compound	symmetry	system	functional	ionization potential [eV]
Mg6S5Se	C2/m	(010) surface, 11.1 Å film	r²SCAN	5.27
Hf<sub>2</sub>ZrTiSe<sub>8</sub>	C2/m, #12	two-dimensional crystal, 2 layers	HSE06+D3	5.93